Simulation summary

Crystal & Symmetry & Case & Functional & Calculated band gap [eV] \\
\hline
Heusler FeCo2Ge & Fm-3m & +0.8% uniaxial strain along [111] & PBEsol & 0.00 \\